Task: estimate the collision-limit rate theory on ωB97M-V//ωB97X-D3(BJ) result for the gas-phase formation of Hf(CH₃)₄ and Al(CH₃)₂Cl from Hf(CH₃)₃Cl and Al(CH₃)₃ via ligand exchange (remark: not checked against measurements; no saddle was found, and the real rate may be far lower).
Answer: log10 of the upper-bound bimolecular rate constant in cm³/(molecule·s) at 100 °C (high-pressure limit) -15.6, log10 of the upper-bound bimolecular rate constant in cm³/(molecule·s) at 200 °C (high-pressure limit) -14.3, log10 of the upper-bound bimolecular rate constant in cm³/(molecule·s) at 300 °C (high-pressure limit) -13.4 and log10 of the upper-bound bimolecular rate constant in cm³/(molecule·s) at 400 °C (high-pressure limit) -12.8

Task: estimate the collision-limit rate theory on r2SCAN-D4//ωB97X-D3(BJ) result for the gas-phase formation of Sn(CH₃)Cl and In(CH₃)₂Cl from SnCl₂ and In(CH₃)₃ via ligand exchange (remark: not checked against measurements; no saddle was found, and the real rate may be far lower).
Answer: log10 of the upper-bound bimolecular rate constant in cm³/(molecule·s) at 100 °C (high-pressure limit) -9.7, log10 of the upper-bound bimolecular rate constant in cm³/(molecule·s) at 200 °C (high-pressure limit) -9.7, log10 of the upper-bound bimolecular rate constant in cm³/(molecule·s) at 300 °C (high-pressure limit) -9.7 and log10 of the upper-bound bimolecular rate constant in cm³/(molecule·s) at 400 °C (high-pressure limit) -9.6

Q: What does collision theory for hard spheres 5 Å across give for the gas-phase ligand exchange NiCl2 + Al(N(CH3)2)3 → Ni(N(CH3)2)Cl + Al(N(CH3)2)2Cl (remark: not checked against measurements; no saddle was found, and the real rate may be far lower; the pair may be trapped as a complex)?
A: The log10 of the upper-bound bimolecular rate constant in cm³/(molecule·s) at 100 °C (high-pressure limit) is -9.6, the log10 of the upper-bound bimolecular rate constant in cm³/(molecule·s) at 200 °C (high-pressure limit) is -9.5, the log10 of the upper-bound bimolecular rate constant in cm³/(molecule·s) at 300 °C (high-pressure limit) is -9.5 and the log10 of the upper-bound bimolecular rate constant in cm³/(molecule·s) at 400 °C (high-pressure limit) is -9.5.

Q: What does collision-limit rate theory on CCSD(T)//ωB97X-D3(BJ) give for the reaction of HfHI₃ with H₂ to form HfH₂I₂ and HI in the gas phase (remark: the same calculation in ωB97M-V missed its lab check on rates; no saddle was found, and the real rate may be far lower)?
A: The log10 of the upper-bound bimolecular rate constant in cm³/(molecule·s) at 100 °C (high-pressure limit) is -34.7, the log10 of the upper-bound bimolecular rate constant in cm³/(molecule·s) at 200 °C (high-pressure limit) is -28.8, the log10 of the upper-bound bimolecular rate constant in cm³/(molecule·s) at 300 °C (high-pressure limit) is -25.0 and the log10 of the upper-bound bimolecular rate constant in cm³/(molecule·s) at 400 °C (high-pressure limit) is -22.4.